{"formula": "gas-phase reaction Cu(hfac)(vtms) + H2 → CuH(vtms) + Hhfac", "case": "hfac: hexafluoroacetylacetonato, vtms: vinyltrimethylsilane", "xc": "PBE0-D3(BJ)//ωB97M-V", "remark": "not checked against measurements; the saddle lies below the separated products; oxidative addition wasn't searched", "activation enthalpy at 298 K (one step, from separated reactants) [kJ/mol]": 106.6}
{"formula": "RuO₄ adsorbate on Ru(0001)", "xc": "r2SCAN+rVV10//rev-vdW-DF2", "remark": "the same calculation in rev-vdW-DF2 missed its lab check; some starts fell apart, so it may be short-lived", "adsorption energy (negative if bound) [eV]": -5.44, "formation energy (against Ru(s), H2O(g) and H2(g)) [eV]": 1.75}
{"formula": "H_i at the Si₃N₄/Al₀.₂₅Ga₀.₇₅N interface for both polarities of Al₀.₂₅Ga₀.₇₅N", "case": "5.4 Å deep in a-Si₃N₄ from interface 2 with the (000-1) N face of Al₀.₂₅Ga₀.₇₅N, coordination 1 N (q = +1), 1 Si (q = -1)", "xc": "HSE", "remark": "one site in one model; not converged with the cell's size; this method missed its lab check", "transition level above valence band of Al0.25Ga0.75N (+1/-1) [eV]": 3.36, "transition level below conduction band of Al0.25Ga0.75N (+1/-1) [eV]": 0.36, "transition level above valence band of amorphous Si3N4 (+1/-1) [eV]": 2.66, "transition level below conduction band of amorphous Si3N4 (+1/-1) [eV]": 1.78}
{"formula": "Ni₃Si", "sg": "Pm-3m", "case": "diffusion of interstitial O, O₂ pressure of 1 bar, dilute limit assumed, compound phases excluded", "xc": "PBEsol + harmonic transition-state theory on rescaled r2SCAN geometries and vibrations", "remark": "not checked against measurements", "log10 of the permeability in atoms/(m s) (100 °C)": -5.9, "log10 of the permeability in atoms/(m s) (400 °C)": 4.7, "log10 of the permeability in atoms/(m s) (800 °C)": 9.8}
{"formula": "pristine (001) facet of C54-type TiSi₂", "case": "surface Ti atom (bonded to 8 Si, and to N of the adsorbate; 0.2 Å above the adsorbate-free surface's top heavy atom; one of 3 alike) beside reacted Ta(NMe2)5 (split into C8H24N4Ta (on Si and Ti) and C2H6N (on Ti)), 0.64 nm⁻² coverage", "xc": "PBEsol ΔSCF on r2SCAN+rVV10 geometries", "remark": "its lab check passed, but had no case like this; the thin slab distorts; the surface is metastable, as it has a lower form; other products may be lower", "core-level Ti 2p3/2 binding-energy shift (relative to the substrate's own line) [eV]": 0.81}
{"formula": "uncovered (110) face of molybdenum", "case": "F atom (bonded to C; one of 3 alike) of intact adsorbed CF3COOH, 0.89 nm⁻² coverage", "xc": "r2SCAN ΔSCF on r2SCAN+rVV10 geometries", "remark": "its lab check passed, but had no case like this", "core-level F 1s binding energy (from the Fermi level, calibrated to one measured line) [eV]": 687.70}
{"formula": "amorphous indium gallium oxide with an atomic In:Ga ratio of 1:5", "case": "O atom (bonded to 3 Ga at 1.84 to 1.93 Å), defect-free, melt-quenched sample 2", "xc": "r2SCAN with semicore states", "remark": "such values missed their lab check; a learned potential made the glass", "quadrupole coupling C_Q of ¹⁷O [MHz]": 6.05}
{"formula": "thermal ALD cycle Ir(CH₂CHCH₂)₃/purge/O₂/purge/H₂/purge for Ir growth on Ir(111)", "case": "doses: 10 Pa for 2 s then 100 Pa for 10 s then 100 Pa for 10 s, with 5 s purges", "xc": "a mean-field microkinetic model on rev-vdW-DF2 (worse than guessing on published processes)", "remark": "this model missed its lab check; the precursor already loosens a ligand as it lands; the model has no sink for the precursor's carbon, so any that stays limits growth; etching; that may be false, as this functional puts deposition too far uphill; the outcome rests on a by-product's vapour pressure, which is very unsure; etching may be this functional's error", "net Ir growth per cycle (400 °C) [atoms/nm²]": -5.2}